DFT results

| Formula | Symmetry | System | Functional | Remark | Result |
|---|---|---|---|---|---|
| cubic MgGeFe4O8 | F-43m | neutral O vacancy (V_O) (next to 3 Fe and 1 Mg), 28-atom cell | HSE06 hybrid DFT | - | total magnetization of the cell 34.01 Bohr magnetons; maximum local spin moment 3.897 Bohr magnetons |
| trigonal In2CS | P3m1 | Sn dopant on an In site (Sn_In) (4-fold site), under +1% of biaxial strain in the (0001) plane (on the ordered crystal's own axes), 25% Sn | DFT (PBE) | doubtful | total magnetization of the cell 0.338 Bohr magnetons; maximum local spin moment 0.082 Bohr magnetons |
| monoclinic YLuF6 | P2/m | neutral Y vacancy (V_Y), 32-atom cell | DFT (PBEsol) | doubtful: the moment doesn't fit the electron count, so bands are partly filled on this k-mesh | total magnetization of the cell 2.839 Bohr magnetons; maximum local spin moment 0.455 Bohr magnetons |
| orthorhombic AuBr | Fddd | S dopant on a Br site (S_Br), under +2% of biaxial strain in the (110) plane, 1 in 16 | DFT (PBE) | - | total magnetization of the cell 1 Bohr magnetons; maximum local spin moment 0.354 Bohr magnetons |
| GaAl3O6 | R3 | Sn substituting for Al (site 1 of 3), 1 in 12 | r2SCAN meta-GGA | - | total magnetization of the cell 0.999 Bohr magnetons; maximum local spin moment 0.339 Bohr magnetons |
| orthorhombic Cs2SiAs2 | Ibam | Sn dopant on an As site (Sn_As), 12.5% Sn | DFT (PBEsol) | - | total magnetization of the cell 1 Bohr magnetons; maximum local spin moment 0.160 Bohr magnetons |
| Sc2GaAlN4 | I-4 | neutral Sc vacancy (site 2 of 2), 32-atom cell | r2SCAN meta-GGA | doubtful | total magnetization of the cell 1 Bohr magnetons |
| Mg2TiGeO6 | R3 | neutral Mg vacancy (site 2 of 2), 40-atom cell | BLYP | - | total magnetization of the cell 2 Bohr magnetons; maximum local spin moment 0.338 Bohr magnetons |
| Cu2AlGaS4 | I-4 | neutral Cu-on-Al antisite, 32-atom cell | r2SCAN meta-GGA | doubtful: the moment doesn't fit the electron count, so bands are partly filled on this k-mesh | total magnetization of the cell 0.592 Bohr magnetons; maximum local spin moment 0.070 Bohr magnetons |
| triclinic MoSSe | P-1 | In dopant on a Mo site (In_Mo) (site 1 of 2), 1 in 8 | PBE+D3(BJ) | doubtful: the moment doesn't fit the electron count, so bands are partly filled on this k-mesh | total magnetization of the cell 0.590 Bohr magnetons; maximum local spin moment 0.167 Bohr magnetons |
| monoclinic Si2GeN4 | P21/m | C dopant on a N site (C_N) (site 2 of 4), 1 in 16 | revPBE+D3(BJ) | - | total magnetization of the cell 1 Bohr magnetons; maximum local spin moment 0.799 Bohr magnetons |
| trigonal SiGe | P-3m1 | As dopant on a Ge site (As_Ge) (next to 4 Si), 1 in 16 | DFT (PBE) | doubtful | total magnetization of the cell 0.000 Bohr magnetons; maximum local spin moment 0.000 Bohr magnetons |